As measured, Ni (Fm-3m) has a bulk modulus of 180 GPa (fcc, approximate value). Ni (Fm-3m) was studied in r2SCAN+rVV10, where its bulk modulus B0 equals 228 GPa.
Heusler AlHfCu₂ (Fm-3m) was studied in r2SCAN+rVV10, where its bulk modulus B0 equals 153 GPa.